| Crystal | Space group | Case | Theory | Shortest O-Cu interatomic distance [Å] |
|---|---|---|---|---|
| Cu | Fm-3m | interstitial O paired with Cl substituting for Cu, 108-site supercell, 2.57 Å apart, sharing no host neighbours, O beside 5 Cu | r²SCAN | 1.91 |